crystal, system, method, remark, result
α-cristobalite SiO2(101) with 4.9 single Si-OH groups per nm², "etch step (*O)3Si(OH) + HF(g) + H2O(g) → (*O)3SiF + H2O(g) + H2O(g) (HF replacing OH, with H2O as the proton's relay), simulation cell with a 1.63 nm² cross-section parallel to the surface", HSE06-D3(BJ)//r2SCAN+rVV10, r2SCAN+rVV10 missed its lab check on barriers; a lower path may exist, ΔE‡ relative to the adsorbed state 1.20 eV; E_TS relative to the separated reactants -0.18 eV; reverse activation energy from the adsorbed products 1.24 eV; overall barrier including desorption (largest rise from any state to a later one) 1.20 eV
H-Ge(111) surface with each top Ge atom singly terminated, "etch step (*Ge)GeF3 + HF(g) + NH3(g) → *GeH + GeF4(g) + NH3(g) (HF breaking the last Ge-Ge back bond, with NH3 as the proton's relay; once the site has reacted with 2 HF), computational cell spanning 1.25 nm² in the surface plane", HSE06-D3(BJ)//r2SCAN+rVV10, r2SCAN+rVV10 missed its lab check on barriers; a higher saddle may lie on the way; a lower path may exist; the saddle covers only a later part of the step, intrinsic activation barrier (referenced to the adsorbed reactants) 1.43 eV; E_TS (relative to separated reactants) 0.37 eV